We ran MACE-MPA-0 (machine-learned potential) on NiAs-type PtSn (P6₃/mmc) (-3% axial strain in the [11-20] direction) and found that its total energy per atom referenced to zero strain is 4.254 meV/atom and its uniaxial stress (tension positive) is -2.062 GPa.
We ran r²SCAN+D3(BJ) on monoclinic Bi₃SbTe₆ (Pm) (-2.4% axial strain in the [100] direction) and found that its total energy per atom referenced to zero strain is 3.280 meV/atom and its uniaxial stress (tension positive) is -1.250 GPa.